DFT results

Q: What does WC give for ordered Hf₀.₂₅Ti₀.₇₅O₂ (Cmmm)?
A: The calculated E_gap is 1.92 eV.

Task: estimate the PET-OMAD-S (machine-learned potential) result for InTaScAs (Pmmn) (remark: without LO-TO splitting).
Answer: ω_max(Γ) 291 cm-1

Q: What does GGA-PBEsol give for ordered Sn₀.₅Si₀.₅C (P3m1) ([11̄00] axis strained by +3%, remaining dimensions unchanged)?
A: The orientationally averaged effective hole mass (harmonic average) is 0.450 m_0, the strain energy Es is 11.62 meV atom⁻¹ and the uniaxial stress σ (positive in tension) is 9.339 GPa.

Task: estimate the PBE0@PBE result for aluminum orthotantalate (C2/m).
Answer: calculated direct gap Eg,dir 6.965 eV

Task: estimate the GGA-PBEsol result for CuInO (Cmme) (at 1.5 GPa).
Answer: a 5.955 Å, avg. NN distance rNN 1.994 Å, min. In–1NN distance 2.304 Å and largest In–ligand distance in the first coordination shell 2.304 Å

Task: estimate the SevenNet-0 (machine-learned potential) result for TiScLa₂O₆ (P4/mmm) (at 3 GPa).
Answer: atomic volume 12.7 Å³/atom

Task: estimate the SevenNet-l3i5 (machine-learned potential) result for stannite copper cadmium tin sulphide (biaxial ε∥ = -2.4%, (001) plane).
Answer: atomic volume 21.4 Å³/atom

Task: estimate the GGA-PBE result for ordered Ir₂Si₀.₅Ge₀.₅ (P6̄m2) (remark: doubtful: it includes the strain energy of another functional's geometry).
Answer: E_form -0.06 eV per atom

Task: estimate the PBE+U result for NiEr₂SrO₅ (P4/mbm).
Answer: atomic volume 13.0 Å³/atom

Task: estimate the WC result for elemental tin (P4/nmm) (under uniaxial strain of +2% in the [001] direction).
Answer: density of electronic states g(E) within roughly 0.4 eV on either side of the Fermi level 0.515 states/eV per atom

Q: What does PBE+D3(BJ) give for zirconium chloride (P2/c) (under uniaxial strain of -3% in the [100] direction) (remark: doubtful)?
A: The electron effective mass m* is 3.34 m_0.

Task: estimate the PW91 result for a two-dimensional crystal of ordered SnS₁.₂₅Se₀.₇₅ (-0.5% in-plane uniaxial strain perpendicular to the shortest lattice vector).
Answer: calculated E_gap 1.03 eV